DFT results

H₂O adsorbed on (110)-oriented, Al/Ni-terminated NiAl after prior adsorption of 10.7 O atoms per nm² (surface cell area 0.94 nm²) was studied in r2SCAN+rVV10//rev-vdW-DF2 (remark: the same calculation in rev-vdW-DF2 missed its lab check on clean surfaces; the surface itself rearranges), where its E_ads (negative if bound) equals -1.35 eV and its ΔΔE_ads vs. clean surface (positive = weaker binding) equals -0.71 eV.
Within r2SCAN meta-GGA, a Ga atom (with a share of the trapped electrons; neighbours O at 1.86, 1.89 and 1.90 Å; nearest metal Ga at 2.51 Å; 1.67 Å from the defect) at an O vacancy (charge 0; the missing O was bonded to 1 In, 2 Ga and 1 Zn; nearest metals Ga at 1.7 Å, Ga at 1.7 Å, Zn at 1.8 Å, In at 2.7 Å and Ga at 3.2 Å) in non-crystalline In–Ga–Zn oxide with [In]:[Ga]:[Zn] = 1:3:6 (remark: not checked against measurements; a learned potential made the glass; with the core hole its sign may differ) is found to have an initial-state Ga 1s core-level binding energy shift relative to the Ga average in the defect-free film of 0.59 eV and a Ga 1s binding energy shift in the initial-state approximation, relative to the same atom without the defect of 0.25 eV.
An O atom (neighbours Zn at 1.90 Å (which has 4 O), Zn at 2.00 Å (4 O), Zn at 2.00 Å (3 O), In at 2.37 Å (6 O); 3.14 Å from the defect) at interstitial H (charge -1; as H on metal; nearest metals Zn at 1.7 Å, Zn at 1.9 Å, Zn at 2.3 Å, Zn at 2.6 Å and Zn at 3.1 Å) in a-InZnO (In:Zn = 1:5) was studied in r2SCAN ΔSCF (remark: not checked against measurements; a learned potential made the glass; usually not the lowest form at this charge; without the cell's charged background, about 0.2 eV higher per unit of positive charge), where its O 1s core-level shift (CLS) from the mean O binding energy in the pristine film equals 0.11 eV.
An O atom (neighbours Zn at 1.88 Å (which has 3 O), Zn at 2.05 Å (5 O), In at 2.07 Å (4 O); H at 2.26 Å; 2.26 Å from the defect) at an O vacancy holding one H (charge -1; as H on metal; the missing O was bonded to 1 Ga and 2 Zn; nearest metals In at 1.6 Å, In at 1.8 Å, Zn at 1.9 Å, Zn at 3.5 Å and In at 3.6 Å) in non-crystalline In–Ga–Zn oxide with [In]:[Ga]:[Zn] = 5:1:3 was studied in HSE06 on r2SCAN geometries (remark: such values missed their lab check; a learned potential made the glass; it may ionize in a larger cell; metals trap two of the electrons, and in HSE06 such forms are almost never as stable as charge +1), where its ¹⁷O quadrupole coupling constant (C_Q) equals 5.03 MHz and its electric-field-gradient (EFG) asymmetry η equals 0.54.
atomic S adsorbed on amorphous Al2O3 with 7.2 OH per nm² (coverage 0.90 per nm²) was studied in r2SCAN+rVV10 (remark: one small patch, and a learned potential made the glass; the surface is metastable, as it has a lower form; at best metastable, as a reacted form is lower in r2SCAN+rVV10), where its shortest interfacial S-O bond, adsorbate S to substrate O equals 1.80 Å and its shortest H-bond distance r(H···S), surface O-H donor equals 2.10 Å.
2H-phase WS₂ (P63/mmc) with 4.17% Ta-for-W substitution (dopant concentration 7.7×10²⁰ cm⁻³) (bulk layered compound, periodic impurities in the neutral charge state, lattice vectors from r2SCAN+rVV10 before doping, SOC off) was studied in TASK on r2SCAN+rVV10 geometries (remark: not checked against measurements), where its valence band maximum relative to the Fermi level equals 0.409 eV and its depth of the Fermi level below the CBM equals 1.722 eV.
An O atom (of a hydroxyl; neighbours In at 2.13 Å (which has 6 O), In at 2.16 Å (5 O), Ga at 2.28 Å (6 O); H at 0.985 Å; 0.99 Å from the defect) at interstitial H (charge +1; as a hydroxyl; nearest metals In at 2.6 Å, Ga at 2.8 Å, In at 2.8 Å, Ga at 3.0 Å and Ga at 3.0 Å) in a-InGaO (In:Ga = 1:1) (broadened by 1 eV, energy scale aligned to the experimental peak of ZnO) was studied in r2SCAN with a full core hole (remark: such values missed their lab check; a learned potential made the glass), where its O K-edge absorption onset at a cross section of 0.25 Mb equals 533.45 eV, its intensity-weighted mean energy of the O K-edge absorption (528–548 eV) equals 539.69 eV, its energy of the 1st of 4 peaks in the oxygen K-edge X-ray absorption spectrum equals 534.7 eV, its O K-edge absorption peak energy (2nd of 4 peaks) equals 537.4 eV, its O K-edge XANES peak position (peak 3 of 4) equals 540.0 eV and its E_peak (O K-edge XAS, peak 4 of 4) equals 544.4 eV.
gaseous SiF4 (name: silicon tetrafluoride) was studied in B2GP-PLYP-D3(BJ)//ωB97X-D3(BJ), where its ionization energy without geometry relaxation equals 16.01 eV and its adiabatic ionisation energy equals 15.37 eV.